DFT results

Fe substituting for Zr (Fe_Zr) in baddeleyite (zirconia) (net spin 5 μB at charge +1 and 4 μB at charge 0) was studied in DD-r2SCAN (remark: the spin is unsure; a lower electronic state was found; the host also self-traps holes; such values missed their lab check), where its vertical absorption energy for exciting a valence band electron to the defect at charge +1 equals 2.54 eV.

TS1 of Si(NH₂)(OH)₂-NH₂ + H2O (silicon nitride cluster model, Si–N cleavage, NH₃-assisted, aq.) (3 further explicit waters, etchant at 1 mol/L, associative path; at this point: Si-O forms and H transfer) was studied in B3LYP-D4/C-PCM, where its internuclear distance of the scissile Si–N bond to the leaving group equals 1.913 Å, its magnitude of the unstable-mode frequency equals 156 cm^-1, its forming Si–O bond distance equals 2.326 Å and its angle between the incoming and leaving groups at the reaction center equals 172 °.

An O atom (bonded to 1 Ga and 2 Zn; 3.39 Å from the defect) at interstitial H (charge -1; as a hydroxyl; nearest metals Zn at 2.4 Å, Ga at 2.4 Å, Ga at 2.6 Å, Ga at 2.8 Å and Zn at 3.1 Å) in amorphous In-Ga-Zn oxide (In:Ga:Zn = 1:3:6) was studied in r2SCAN (remark: not checked against measurements; a learned potential made the glass; metals trap two of the electrons, and in HSE06 such forms are almost never as stable as charge +1; without the cell's charged background, about 0.2 eV higher per unit of positive charge; with the core hole its sign may differ), where its O 1s XPS binding energy shift (initial-state approximation) referenced to the mean of all O sites in the defect-free film equals -0.29 eV and its O 1s binding energy shift in the initial-state approximation, relative to the same atom without the defect equals 0.09 eV.

Within harmonic transition-state theory on rev-vdW-DF2, the reaction Cu(hfac)(cod)* → Cu(cyclo[CCH2CH2CHCHCH2CH2CH])(hfac)* + H* on Al-terminated θ-CuAl2(001) precovered with 1.6 hfac per nm² (1.83 nm² cell, cod: 1,5-cyclooctadiene, hfac: hexafluoroacetylacetonate) (remark: this method missed its lab check on clean surfaces' barriers; the barrier may be far too high, as the path may not begin at the reactant's lowest pose; the surface itself rearranges; the layer rearranges into a higher form than its reference, and a lower one may exist; may be too fast, as any rise to the separated fragments isn't counted) is found to have a base-10 logarithm of the reaction probability per incident gas molecule at 300 °C, if not blocked by the layer of -0.1.

ZrCp(NMe2)3 adsorbed on bare monoclinic HfO2(001) (coverage 0.95 per nm², intact) was studied in rev-vdW-DF2//r2SCAN+rVV10 (remark: not checked against measurements; partly dissociated, with a bond stretched by over 18%; the surface is metastable, as it has a lower form; a bond of the surface opens), where its binding energy to the surface (negative if bound) equals -3.45 eV.

Interstitial Ar (Arᵢ) in HZO [P-1, No. 2] (an ordered alloy, with the pure elements as reservoirs) was studied in HSE06 (remark: a lower state may be missing; not checked against measurements), where its formation energy with the Fermi level at midgap equals 6.80 eV, its stable charge state q at midgap EF equals 0.00 e, its formation energy at the VBM for charge state +2 equals 3.40 eV and its formation energy at the VBM for charge state 0 equals 6.80 eV.

Within HSE06 on r2SCAN+rVV10 geometries, polar orthorhombic (Pca21) Hf0.5Zr0.5O2 with Sr on 3.12% of the cation sites and compensating vacancies on 1.56% of the O sites ((001) film at +3% biaxial strain, one quasi-random Zr16Hf15SrO63 cell, uniform polarization reversal with oxygen crossing the cation planes, through Pbcm) (remark: not checked against measurements) is found to have a switching barrier Eb of 196.6 meV per formula unit.

An O atom (bonded to 1 In, 2 Ga and 1 Zn; 3.21 Å from the defect) at interstitial H (charge -1; as a hydroxyl; nearest metals Zn at 2.4 Å, Ga at 2.5 Å, In at 2.6 Å, Zn at 2.7 Å and Zn at 2.7 Å) in amorphous phase of In-Ga-Zn-O with 1:4:1 cation stoichiometry was studied in r2SCAN (remark: such values missed their lab check; a learned potential made the glass; it may ionize in a larger cell; metals trap two of the electrons, and in HSE06 such forms are almost never as stable as charge +1), where its ¹⁷O C_Q equals 3.88 MHz and its asymmetry parameter of the nuclear quadrupole interaction equals 0.77.

Within LAK on r2SCAN geometries, a Zn atom (bonded to 4 O at 1.91 to 2.03 Å) in amorphous In-Zn oxide (In:Zn = 2:1) (defect-free, quenched sample 6) (remark: such values missed their lab check; a learned potential made the glass; the sign means little, as η is near 1) is found to have a ⁶⁷Zn NQCC (C_Q) of -17.4 MHz.

Within ωB97X-D3(BJ), the transition state of the gas-phase protolysis SiI(OCH3)3 + HI → SiI2(OCH3)2 + CH3OH (singlet path) is found to have a forming H–O bond length of 1.00 Å and a Mayer bond order of the developing hydrogen–oxygen bond of 0.80.

A surface Si atom (bonded to 3 N, and to O of the adsorbate; 1.8 Å below the adsorbate-free surface's top heavy atom) beside reacted 2,2,6,6-tetramethyl-3,5-heptanedione (enol) (inserted into a surface Si-N bond) on amorphous Si3N4 with 4.3 NH2 and 4.3 NH per nm² (coverage 0.43 per nm²) was studied in r2SCAN on r2SCAN+rVV10 geometries (remark: one small patch, and a learned potential made the glass; the surface is metastable, as it has a lower form; other products may be lower), where its Si Bader charge (ground state) equals 3.09 e and its Bader charge on core-ionised Si, counting the hole's positive charge equals 3.02 e.

An O atom (bonded to 2 In and 1 Ga; to 3 In without the defect; 3.18 Å from the defect) at interstitial H (charge -1; as a hydroxyl; nearest metals In at 2.8 Å, In at 2.8 Å, In at 3.0 Å, In at 3.0 Å and In at 3.2 Å) in amorphous In-Ga oxide (In:Ga = 2:1) was studied in r2SCAN (remark: such values missed their lab check; a learned potential made the glass; metals trap two of the electrons, and in HSE06 such forms are almost never as stable as charge +1; includes a lasting rearrangement of the glass), where its ¹⁷O C_Q equals 3.81 MHz and its asymmetry parameter of the nuclear quadrupole interaction equals 0.10.